[r2SCAN+rVV10] Ag2In2SeS3 (C2, no. 5): ΔEf = -0.54 eV atom⁻¹
[DFT (r2SCAN)] Ti6Mo9CuZnGe4C12 (P3, no. 143): ΔEf = -0.45 eV atom⁻¹
[DFT (r2SCAN)] cesium tungsten oxide Cs2W2O7 (P21/c, no. 14): ΔEf = -2.38 eV atom⁻¹
[r2SCAN+rVV10] copper rhenium chloride Cu2ReCl6 (Pnn2, no. 34): ΔEf = -0.79 eV atom⁻¹
[r2SCAN+rVV10] strontium aluminum silicide Sr2AlSi (R3m, no. 160): ΔEf = -0.35 eV atom⁻¹
[DFT (PBEsol)] hafnium lead carbide Hf6Pb3C4 (P63/mmc, no. 194): ΔEf = -0.72 eV atom⁻¹
[r2SCAN+rVV10] cesium lead tin telluride Cs2PbSnTe4 (P-1, no. 2): ΔEf = -0.73 eV atom⁻¹
[r2SCAN+rVV10] thorium nickel antimonide Th3Ni3Sb4 (I-43d, no. 220): ΔEf = -1.01 eV atom⁻¹
[r2SCAN+rVV10] ZnBe3Te4 (I-42m): ΔEf = -0.47 eV atom⁻¹
[DFT (r2SCAN)] uranium scandium carbide USc6C6 (P1, no. 1): ΔEf = -0.58 eV atom⁻¹
[r2SCAN+rVV10] Zr2O2SeS (P4mm, no. 99): ΔEf = -2.72 eV atom⁻¹
[DFT (r2SCAN)] LiGdCu8Sb6F48 (Fm-3m, no. 225): ΔEf = -2.30 eV atom⁻¹
[DFT (r2SCAN)] Ag3SO4 (Fm-3m, no. 225): ΔEf = -0.90 eV atom⁻¹
[DFT (r2SCAN)] Ti3W2C4N (P63mc): ΔEf = -0.87 eV atom⁻¹
[r2SCAN+rVV10] Al7Ge2P7 (R3m, no. 160): ΔEf = -0.55 eV atom⁻¹
[r2SCAN+rVV10] Ca3CdO4 (P4/mmm): ΔEf = -2.80 eV atom⁻¹
[DFT (r2SCAN)] Nb6SiSb (Pm-3, no. 200): ΔEf = -0.36 eV atom⁻¹
[HSEsol] Li3Y7Ge2S8 (P1, no. 1): ΔEf = -1.88 eV atom⁻¹
[DFT (r2SCAN)] lead lutetium yttrium oxide PbLu5Y6O18 (Pm, no. 6): ΔEf = -3.56 eV atom⁻¹
[r2SCAN+rVV10] SrGeO3 (Pm-3m): ΔEf = -2.53 eV atom⁻¹
[DFT (r2SCAN)] Mg-Be compound Mg9Be (Pmmn, no. 59): ΔEf = 0.12 eV atom⁻¹
[r2SCAN0] calcium silver oxide Ca15AgO16 (C2/m, no. 12): ΔEf = -3.00 eV atom⁻¹
[DFT (r2SCAN)] Ba2YO3F (P4/nmm, no. 129): ΔEf = -3.47 eV atom⁻¹
[DFT (r2SCAN)] Zr-Zn compound ZrZn5 (F-43m, no. 216): ΔEf = -0.03 eV atom⁻¹